Calculated properties

## PbO, sheet
LDA results
remark: doubtful
ionization energy: 4.71 eV

## titanium diselenide (TiSe2), 2D sheet
PBE+rVV10L results
ionization energy: 6.13 eV

## mercurous molybdate (Hg2MoO4), 2D sheet
PBE results
ionization energy: 6.99 eV

## ordered ZrS0.25Se1.75, 2D sheet
PBE results
ionization energy: 5.68 eV

## O3 Sn2 Zn1, 2D sheet, +4% biaxial strain in its plane
HSE03 results
ionization energy: 5.46 eV

## InGaSe3, sheet, -1% uniaxial strain in its plane, at right angles to a shortest lattice vector
PBEsol results
remark: doubtful
ionization energy: 6.05 eV

## Al1 Fe1 P2 S6, 2D sheet, +2.4% uniaxial strain along a shortest lattice vector
PBEsol results
ionization energy: 4.49 eV

## Bi3 Sb1 Te6, 2D sheet, +1.2% biaxial strain in its plane
r²SCAN results
ionization energy: 5.45 eV